First-principles data

Q: What does r2SCAN give for O at an interstitial site of the asymmetric 104° (2 3̄ 5)/(1̄ 0 1̄) grain boundary in NiSi with the MnP structure (rank 49 among 156 sites, lowest MLIP energy first, solute density 0.79 nm⁻²) (remark: not checked against measurements; may depend on the cell's size)?
A: The impurity segregation energy measured from its most stable position in bulk NiSi (negative if trapped) is -0.80 eV.